Calculated properties

## S₂TiV, (010) thin film, about 12 Å thick (on the ordered crystal's own axes), with Hf for the outermost Ti
r²SCAN results
work function: 3.68 eV